DFT results

At the HSE06@PBE level, ZrGeO₄ (Pmn2₁) (+3% biaxial strain in the (100) plane, other dimensions held) shows a computed band gap Eg of 3.27 eV.
According to DFT (LDA), Cd₂SbBr (P3m1) has a computed band gap Eg of 0.00 eV.
According to DFT-PBE, W₄Ag₃ (Fmm2) (-4.5% uniaxial strain along [001], other dimensions held) has a computed band gap Eg of 0.00 eV.
According to mBJ, Pb₂ZrSnO₆ (Pmm2) (+1.5% uniaxial strain along [100], other dimensions held) has a computed band gap Eg of 3.66 eV.